Calculated properties

Within DFT-r2SCAN, the Ba-Au-Sn compound Ba3Au2Sn2 [C2/m] (remark: metallic, and in good metals electrons carry most of the heat) is found to have a bulk modulus divided by modulus of rigidity of 2.34, a longitudinal elastic wave velocity (vl) of 2.80 km/s, a shear wave velocity of 1.46 km/s, a vm of 1.63 km/s, a Debye temperature TD of 149 K and a minimum phonon thermal conductivity of 0.30 W/(m·K).
Within r2SCAN+rVV10, the Sr-Ag-Bi compound Sr2AgBi2 [C2/m] is found to have an ε′(633 nm) of 5.2 and an imaginary dielectric function ε2(633 nm) of 12.
copper(II) hexafluoroarsenate (Cu(AsF6)2) [P-1] was studied in r2SCAN+U+rVV10, where its formation energy per atom equals -2.20 eV atom⁻¹.
KCeON [R3m] was studied in DFT-r2SCAN, where its energy separation ΔE to the next valence band equals 0.13 eV.
the zirconium chromium gallium carbide Zr2Cr4Ga3C3 [C2/c] was studied in DFT-r2SCAN, where its nearest-neighbour bond length d(Cr–C) equals 1.99 Å, its nearest-neighbour bond length d(Zr–C) equals 2.28 Å and its closest Ga–Ga contact distance equals 2.63 Å.
khibinskite (K2ZrSi2O7) was studied in DFT-r2SCAN, where its calculated minimum direct band gap equals 5.34 eV.
the potassium magnesium tin telluride K2MgSnTe4 [I-42m] was studied in r2SCAN+rVV10, where its formation energy per atom equals -0.91 eV atom⁻¹.
Within DFT-r2SCAN, the Zr-Ta compound Zr2Ta [Cm] is found to have a resistivity–mean free path product along the worst axis of 17.2 ×10⁻¹⁶ Ω m².
copper ditelluride (CuTe2) [Pa-3] was studied in DFT-r2SCAN, where its Fermi-level DOS projected onto Cu 3d orbitals (per eV per Cu atom) equals 0.38, its Fermi-level DOS projected onto Te 5s orbitals (per eV per Te atom) equals 0.012 and its Fermi-level DOS projected onto Te 5p orbitals (per eV per Te atom) equals 0.66.
Within DFT-HSE06, the cesium titanium selenide Cs2TiSe3 [Cmcm] is found to have a calculated energy band gap of 1.75 eV.
Ca3PbPo4 [Pmmm] was studied in DFT-HSE06, where its calculated energy band gap equals 1.68 eV.
Within DFT-r2SCAN, Co4Si [I4/m] is found to have an ε2^inter(0.5 eV) of 79, an ε2^inter(0.75 eV) of 36, an ε2^inter(1 eV) of 29, an ε2^inter(1.25 eV) of 27, an ε2^inter(1.5 eV) of 23 and an ε2^inter(2 eV) of 18.